## rock salt ZnO with Ti on 4.17% of the cation sites and compensating vacancies on 4.17% of the cation sites, stress-free, one quasi-random Zn44Ti2O48 cell
r²SCAN+rVV10 results
CN_eff(Ti): 5.0
mean interatomic distance from Ti to its bonded neighbors: 1.942 Å
CN_eff(Zn): 5.9
mean interatomic distance from Zn to its bonded neighbors: 2.121 Å
CN_eff(O): 5.6
mean interatomic distance from O to its bonded neighbors: 2.110 Å

## tungsten disilicide in I4/mmm, No. 139, W self-interstitial
PBEsol results
remark: the same calculation in r2SCAN missed its lab check on diffusion in compounds; its lowest form is W on Si's site plus Si interstitial; a lower path may exist; may not be converged with the cell's size
sum of defect formation energy and basal-plane migration barrier, stoichiometric crystal at 300 °C: 10.96 eV
activation enthalpy for diffusion parallel to c, ΔH_f + ΔH_m, at stoichiometry and 300 °C: 12.17 eV